Computed values

one-shot HSE06 on r2SCAN+rVV10 orbitals and geometries gives a free-standing (110) slab of tetragonal (P42/nmc) HfO2 with 6 cation layers (1 adsorbed NH3 per face per 26 Å² surface unit cell, indices based on a 3.6 × 3.6 × 5.2 Å unit cell) (remark: this method missed its lab check; it may have no barrier to the lower form; sensitive to the arrangement of H; only metastable; the k-mesh can miss a band edge) an ionisation energy from the bulk band edge (mean of both faces) of 7.46 eV.